DFT results

When the etch step *Hf + *OH + HCl(g) → *Hf-Cl + H2O(g) (HCl turning OH into H2O) on hydroxylated monoclinic HfO2(001), with 7.6 bridging OH per nm² (1.06 nm² cell) is calculated with r2SCAN+rVV10, the zero-point correction to the adsorption energy before reaction is 0.05 eV and the zero-point correction to the reaction energy (from the separated reactants to the separated products) is 0.05 eV.
When indium-doped silicon (Fd-3m) with a substitutional dopant concentration of 9.2×10²⁰ cm⁻³ (1.85 at.%) (periodically doped with neutral impurities, r2SCAN cell parameters from before doping, excluding SOC) is calculated with r2SCAN meta-GGA (remark: not checked against measurements), the shift of the valence band edge on doping (aligned at the host's cores) is 0.302 eV, the spectral weight kept by the valence band edge is 71 %, the share of the valence band edge on In is 13 %, the shift of the conduction band edge on doping (aligned at the host's cores) is 0.057 eV, the spectral weight kept by the conduction band edge is 97 % and the share of the conduction band edge on In is 2.2 %.